Computed values

Task: estimate the PBEsol result for N substituting for O (4-fold site) in KAgCO3 [Ibca] (1 in 12).
Answer: M_tot per cell 1 Bohr magnetons and highest spin moment of any atom 0.300 Bohr magnetons